Computed values

Calculations on a (110)-oriented surface of Y5Al3C4 (space group P4/mbm) with DFT-r2SCAN yield a surface formation energy of 1.37 J/m².
Calculations on a (131)-oriented surface of Mn2CoAl2B2 (space group Cmmm) with DFT-r2SCAN yield a work function of 4.54 eV.
With DFT-r2SCAN, we obtain for Hf3Pt4Sb4 (space group P-43m) a bulk modulus B of 125 GPa.
Calculations on CaPO3F·2H2O (space group P-1) with G0W0@r2SCAN yield a calculated G0W0+SOC direct band gap of 9.14 eV and a calculated G₀W₀+SOC gap difference Eg(direct) − Eg(fundamental) of 0.08 eV.
Calculations on a (110)-oriented surface of Co21In2B6 (space group Fm-3m) with DFT-r2SCAN yield a work function of 4.43 eV.
With GW (G0W0@r2SCAN), we obtain for LuBi3O6 (space group R-3) a calculated bandgap energy of 3.74 eV.
With revTPSS, we obtain for O3-NaScO2 (space group R-3m) a magnetization M of 0.00 Bohr magnetons per atom.
With DFT-r2SCAN, we obtain for a (103)-oriented surface of tetragonal yttrium disilicide a surface formation energy of 0.67 J/m².